Computed values

Calculations on H6LiNaO12Si4 in #9 with r2SCAN+D3(BJ) (remark: doubtful: it includes the strain energy of another functional's geometry) yield an E_form of -2.21 eV per atom.
Calculations on InGaAlB2Sb5 in Cm with HSE06 (remark: doubtful: it includes the strain energy of another functional's geometry) yield an E_form of 0.13 eV per atom.
With r2SCAN, we obtain for AgNi2Pd2Sn in Imm2 an E_form of 0.01 eV per atom.
Calculations on Ti6GaN in R-3 with mBEEF (remark: doubtful: it includes the strain energy of another functional's geometry) yield an E_form of -0.64 eV per atom.
Calculations on Cl6K2LiSc in #87 with r2SCAN yield an E_form of -2.34 eV per atom.
With HSE06, we obtain for Cu2NiSr in #160 (remark: doubtful: it includes the strain energy of another functional's geometry) an E_form of -0.01 eV per atom.
With optB88-vdW, we obtain for CaIrLa2 in #166 (remark: doubtful: it includes the strain energy of another functional's geometry) an E_form of -0.39 eV per atom.
Calculations on TaRu3Si2 in P4/mmm with r2SCAN+SOC (remark: doubtful: it includes the strain energy of another functional's geometry) yield an E_form of -0.58 eV per atom.
Calculations on LaNi2Zn5 in Immm with BLYP (remark: doubtful: it includes the strain energy of another functional's geometry) yield an E_form of -0.33 eV per atom.
With PBEsol, we obtain for Re2Sc in #194 an E_form of -0.31 eV per atom.
With HSE06, we obtain for ZnAlAsS in R3m an E_form of -0.80 eV per atom.
With PBEsol, we obtain for Nb3Pt2V3 in #155 an E_form of -0.40 eV per atom.
Calculations on AlIn2PSb2 in #119 with LDA (remark: doubtful: it includes the strain energy of another functional's geometry) yield an E_form of -0.14 eV per atom.
Calculations on Bi2ClScSe4 in #12 with LDA (remark: doubtful: it includes the strain energy of another functional's geometry) yield an E_form of -0.99 eV per atom.
With r2SCAN, we obtain for FeO3Pt in #65 an E_form of -0.94 eV per atom.
Calculations on Al3Fe3Mn2 in #71 with r2SCAN yield an E_form of 0.00 eV per atom.
With rVV10, we obtain for NbI5 in P21/c an E_form of -0.86 eV per atom. In experiments on NbI5 (phase not stated), the formation enthalpy is -270 kJ/mol, or -0.466 eV/atom (298 K).
Calculations on Sr2PbF6 in Immm with r2SCAN yield an E_form of -3.70 eV per atom.
With r2SCAN+D3(BJ), we obtain for Pt3S3Se4TeTi in #8 an E_form of -0.65 eV per atom.
With MS0, we obtain for BiGa2Ir4Nb4Sb in #82 (remark: doubtful: it includes the strain energy of another functional's geometry) an E_form of -0.56 eV per atom.
With LDA, we obtain for InPd6Sb in #187 (remark: doubtful: it includes the strain energy of another functional's geometry) an E_form of -0.43 eV per atom.
Calculations on KNaNbO6Ta in #47 with RPA@r2SCAN yield an E_form of -2.75 eV per atom.
With r2SCAN+SOC, we obtain for Al3Rh2Ti in #123 an E_form of -0.91 eV per atom.
Calculations on CuNi2Sn4 in #166 with PET-OMat-S (machine-learned potential) yield an E_form of -0.16 eV per atom.
Calculations on CoSi in P21/c with LDA (remark: doubtful: it includes the strain energy of another functional's geometry) yield an E_form of -0.72 eV per atom. In the lab, CoSi (FeSi type, P213) shows a formation enthalpy of -24 kcal/mol.
With LDA, we obtain for a sheet of Hf2SeTe3 in #6 (1 ML) (remark: doubtful: it includes the strain energy of another functional's geometry) an E_form of -0.86 eV per atom.
Calculations on a sheet of VSnS4 in Pmn21 (1 layer) with LDA (remark: doubtful: it includes the strain energy of another functional's geometry) yield an E_form of -0.60 eV per atom.
Calculations on SnGe4Si in Cm with GAM (remark: doubtful: it includes the strain energy of another functional's geometry) yield an E_form of 0.10 eV per atom.
Calculations on Mg2Hg2STe3 in Pm with LDA (remark: doubtful: it includes the strain energy of another functional's geometry) yield an E_form of -0.55 eV per atom.
With r2SCAN+D3(BJ), we obtain for a sheet of S6Sn2Ti in #162 (1 ML) an E_form of -0.77 eV per atom.
With PBEsol, we obtain for AlB2CaGaO7 in #161 an E_form of -2.67 eV per atom.
Calculations on CdO2Zn3Zr8 in #1 with PBEsol yield an E_form of -0.94 eV per atom.